When the (010) facet of NiS6F2 (C2/m) (outermost layer F, subsurface 2 S) is calculated with r²SCAN+rVV10, the outer atoms move out from slab middle (F) is -0.08 Å.

When the (110) facet of LiSr2AlC4N8 (C2/c) (outermost layer N, subsurface LiSrC, from the bulk band edges) is calculated with DFT-HSE06, the ionization energy is 5.63 eV.